Calculated properties

rev-vdW-DF2 run on the reaction MoHCp(CO)3* → MoHCp(CO)2* + CO* on Mo(110) precovered with 11.4 H per nm², 1.75 nm² cell (remark: this method missed its lab check on clean surfaces' barriers; it may split as it lands; the saddle has no imaginary mode on a rigid slab; DFT didn't follow the whole path; the saddle is mainly another motion than the bond's breaking) finished: activation energy from the adsorbed reactant = 0.06 eV
r²SCAN-D4//rev-vdW-DF2 run on solid Al(C13H30N3S)(Me)2 (C13H30N3S has SMILES CC(C)(C)N=S(C)(=NC(C)(C)C)[N-]C(C)(C)C), molecular crystal, space group P21/c, 8 formula units per primitive cell, an ordered model of a disordered crystal (remark: the same calculation in rev-vdW-DF2 missed its lab check on differences between like compounds) finished: static energy of sublimation ΔE_sub, phonons and molecular vibrations excluded = 98.6 kJ/mol, sublimation enthalpy at 298 K, estimated as the static lattice energy magnitude minus 2RT = 93.6 kJ/mol, D4 contribution to ΔE_sub (static) = 67.4 kJ/mol